ordered KI<sub>0.5</sub>Cl<sub>0.5</sub> in P4/mmm was studied in PET-OMat-S (machine-learned potential), where its KI–KCl mixing energy (Fm-3m endmembers as reference) equals 47.62 meV/atom. Within DFT (PBEsol), ordered KI<sub>0.75</sub>Cl<sub>0.25</sub> in Pm-3m (remark: doubtful: the cell and its end members may not have kept one structure) is found to have a KI–KCl mixing energy (Fm-3m endmembers as reference) of 33.56 meV/atom.